formula & symmetry & system & theory & result \\
\hline
AlMo$_6$Pt & #200 & - & GGA-PBEsol & volumetric mass density 10.96 g/cm3; average nearest-neighbour interatomic distance 2.515 Å; cell length a 4.944 Å; average Al-site bond length (12 nearest neighbors) 2.755 Å \\
ordered ZnSe$_{0.5}$S$_{0.5}$ & #115 & periodic 4/4 multilayer & r²SCAN & volumetric mass density 4.756 g/cm3; average nearest-neighbour interatomic distance 2.388 Å; cell length a 3.911 Å; c lattice constant 22.07 Å; mean interatomic distance between sulfur and its 4 nearest neighbouring atoms 2.351 Å; mean interatomic distance between selenium and its 4 nearest neighbouring atoms 2.437 Å \\
AgHgNaSeSiTe$_3$ & #1 & - & GGA-PBEsol & volumetric mass density 5.830 g/cm3; average nearest-neighbour interatomic distance 2.541 Å; cell length a 5.940 Å; b lattice parameter 6.110 Å; c lattice constant 7.358 Å; mean interatomic distance between silver and its 4 nearest neighbouring atoms 2.752 Å \\
Ge$_3$O$_4$Zn & #25 & - & r²SCAN+rVV10 & volumetric mass density 4.989 g/cm3; average nearest-neighbour interatomic distance 1.958 Å; cell length a 3.950 Å; b lattice parameter 6.511 Å; c lattice constant 4.495 Å; average Ge-site bond length (4 nearest neighbors) 2.057 Å \\